DFT results

GGA-PBEsol run on orthorhombic zinc cadmium telluride Zn2CdTe3 (Cmc2_1, no. 36) finished: E_form = -0.39 eV per atom
GGA-PBEsol run on Cd2Sn2STe3 (P4mm) finished: E_form = -0.28 eV per atom